4H-silicon carbide, Hf_Si, neutral defect on a quasi-cubic Si site of the 4H lattice; PBEsol (partly with r²SCAN force constants) + T-matrix (remark: not checked against measurements; from a small supercell, whose images affect the defect strongly); resonant phonon-scattering frequency 3.1 THz